DFT results

DFT-PBE predicts that hexagonal Li3P (P63/mmc) has a hole mass (harmonic mean over directions) of 0.648 m_e.